ScKF4 (scandium potassium fluoride) (P4/mmm)
functional: PBEsol
remark: doubtful
electron effective mass m*: 3.31 m_e

NaYLuF7 (sodium yttrium lutetium fluoride) (Amm2)
functional: HSE12
calculated band gap: 8.71 eV

Ca3SSe2 (P-3m1)
functional: r2SCAN
directional harmonic mean hole mass ⟨1/mh*⟩⁻¹: 0.481 m_e

RbIBr2 (R-3m)
functional: HSEsol
average volume per atom: 36.6 Å3/atom

GaAl3BAs5 (R3m)
functional: HLE17
electron effective mass m*: 0.08 m_e

intermetallic TiNi2 (Fd-3m)
functional: LDA (VWN)
density of states within about 0.2 eV of the Fermi energy: 1.389 states/eV per atom

intermetallic RuIr3 (I4/mmm)
functional: PBEsol
phonon-limited in-plane resistivity ρab at room temperature: 5.287 uOhm cm
c-axis resistivity due to electron-phonon scattering at room temperature: 5.479 uOhm cm
electron-phonon coupling strength λ: 0.434
conduction-electron mean free path at room temperature: 7.965 nm

GaB4As3PSb (P1)
functional: LDA
remark: doubtful
electron effective mass m*: 0.30 m_e

Ga2S2Te (I41md)
functional: WC
remark: doubtful: it includes the strain energy of another functional's geometry
E_f: -0.56 eV/atom

AgGeSb (P2_13)
functional: HSE06
E_f: 0.31 eV/atom

Hf2SnSb3 (hafnium tin antimonide) (P-4m2), +1.5% biaxial strain in the (100) plane
functional: HISS
density of states within about 0.2 eV of the Fermi energy: 0.311 states/eV per atom
strain-induced change in total energy: 5.474 meV atom⁻¹
avg. in-plane stress (+ = tension): 2.372 GPa

intermetallic TaAu4 (I4/m)
functional: SG4
density of states within about 0.4 eV of the Fermi energy: 0.652 states/eV per atom

Ge2Si2C (R3m), +2.4% biaxial strain in the (0001) plane
functional: HSE06
density of states within about 0.2 eV of the Fermi energy: 0.081 states/eV per atom
strain-induced change in total energy: 11.91 meV atom⁻¹
avg. in-plane stress (+ = tension): 4.547 GPa

Rh2Sn3Pb (Fmm2)
functional: HSE06
remark: without LO-TO splitting
highest phonon wavenumber at q = 0 (without LO–TO splitting): 222 1/cm

Mo2Co3Ni (P-6m2)
functional: r2SCAN
cell parameter a: 2.635 Å
length of lattice vector c: 12.46 Å
mass per unit volume: 9.475 g cm⁻³
mean nearest-neighbour (NN) spacing: 2.549 Å

Ta3Al (Cmcm)
functional: LDA (VWN)
calculated band gap: 0.00 eV
measured: Ta3Al (phase not stated): band gap = 0 eV (metallic, no gap)

ScPS4 (P-1)
functional: rVV10
average volume per atom: 22.2 Å3/atom

Ca2Pd2CoNiP4 (C222)
functional: PBEsol+DMFT
maximum dynamically screened moment of a d shell in the paramagnetic state: 0.701 μB
largest instantaneous d-electron local moment: 1.493 μB
effective mass enhancement: 1.790

Mg6Se2TeS3 (P1)
functional: PBEsol
low-frequency dielectric constant: 7.3

MgCo2P2 (magnesium cobalt phosphide) (I4/mmm)
functional: r2SCAN
E_f: -0.57 eV/atom

Ca4SeTe3 (Cmmm), +3% uniaxial strain along [010], other dimensions held
functional: PBEsol
low-frequency dielectric constant: 14.0

CaNi2P2 (I4/mmm)
functional: PBEsol+DMFT
maximum dynamically screened moment of a d shell in the paramagnetic state: 0.057 μB
largest instantaneous d-electron local moment: 0.961 μB
effective mass enhancement: 1.222

RbTlSe (R3m)
functional: MACE-MPA-0 (machine-learned potential)
K0: 14 GPa

InScCu2O2Te2 (P4mm), at 15 GPa
functional: LAK
calculated band gap: 0.00 eV

In2SbAs (P4/mmm)
functional: r2SCAN
average volume per atom: 25.7 Å3/atom

Sr2ZrTiO6 (strontium zirconium titanium oxide) (C2/m)
functional: PBEsol
low-frequency dielectric constant: 74.2

In2O3 (indium oxide) (Pbcn), -1.5% uniaxial strain along [010]
functional: r²SCAN+D4
calculated min. direct gap: 1.691 eV
measured: unstrained In2O3 (bixbyite, Ia-3): band gap = 2.9 eV (direct)

intermetallic La2Ni2Al (Immm)
functional: HISS
average volume per atom: 21.0 Å3/atom

Ag4ICl3 (Pm-3m)
functional: PBEsol
directional harmonic mean hole mass ⟨1/mh*⟩⁻¹: 0.415 m_e
VRH shear modulus G: 10.39 GPa
VRH Young's modulus: 29.29 GPa
frequency of the highest optical mode at Γ in the computed cell: 161.8 1/cm
energy relative to the composition-weighted average of AgCl and AgI in their Fm-3m forms: 17.07 meV atom⁻¹
Hill-averaged Poisson ratio: 0.409

Cd2ZnSe2Te (I-4m2)
functional: r²SCAN+SOC
electron effective mass m*: 0.09 m_e

LiLu2AuO2Te2 (P-4m2)
functional: PBEsol
electron effective mass m*: 0.74 m_e

Sb2CrO2Se3 (I4/mmm)
functional: SevenNet-0 (machine-learned potential)
VRH shear modulus G: 23.43 GPa
VRH Young's modulus: 62.25 GPa
single-crystal elastic constant C11: 106.5 GPa
single-crystal elastic constant C12: 52.40 GPa
single-crystal elastic constant C13: 30.62 GPa
single-crystal elastic constant C33: 106.2 GPa